Calculated properties

When the reaction O-[C3H9Si]* + Ru(EtCp)2 → O-Ru(EtCp)* + [C3H9Si]EtCp (Ru(EtCp)2 = bis(ethylcyclopentadienyl)ruthenium) at a full inhibitor layer of (dimethylamino)trimethylsilane (bound by SiMe3(NMe2) + H* → SiC3H9* + C2H7N; 3.9 per nm²), less one molecule per cell, on amorphous Ta$_{2}$O$_{5}$ with 4.7 OH/nm² (1.27 nm² periodic slab model) is calculated with rev-vdW-DF2//r2SCAN+rVV10 (remark: not checked against measurements; a higher saddle may lie on the way; from a constrained structure, not a true saddle; one patch of a glass that a learned potential made; the slab has a lower form), the energy of the transition state with respect to the separated reactants is 2.36 eV. We ran r2SCAN on a Ga atom (bonded to 4 O; to 5 O without the defect; 1.70 Å from the defect) at an O vacancy (charge 0; the missing O was bonded to 2 In and 2 Ga; nearest metals Ga at 1.5 Å, Ga at 1.7 Å, In at 2.3 Å, In at 2.4 Å and Ga at 3.4 Å) in a-InGaZnO (In:Ga:Zn = 4:1:1) (remark: not checked against measurements; a learned potential made the glass; the structure isn't a minimum in HSE06; with the core hole its sign may differ) and found that its initial-state Ga 1s core-level binding energy shift relative to the Ga average in the defect-free film is 0.31 eV and its initial-state Ga 1s core-level binding energy shift relative to the same atom in the defect-free structure is 0.34 eV. We ran r2SCAN on interstitial hydrogen in amorphous indium zinc oxide (In:Zn = 1:1) (N = 162 atoms, sample 6) (remark: a learned potential made the glass; not checked against measurements; the RPA puts such levels lower in energy) and found that its (+1/-1) transition level below the conduction band minimum (most stable site for each charge state, hydride only for charge -1) is -1.02 eV. We ran a collision-limit estimate on CCSD(T)//PBE0-D3(BJ) on the gas-phase reaction Ti(NH2)2(NMe2)2 → Ti(NH2)2(NMe2) + NMe2 (remark: not checked against measurements) and found that its log10 of the upper-bound first-order rate constant (s⁻¹) in the high-pressure limit at 200 °C is -17.2, its log10 of the upper-bound first-order rate constant (s⁻¹) in the high-pressure limit at 300 °C is -10.8 and its log10 of the upper-bound first-order rate constant (s⁻¹) in the high-pressure limit at 400 °C is -6.2.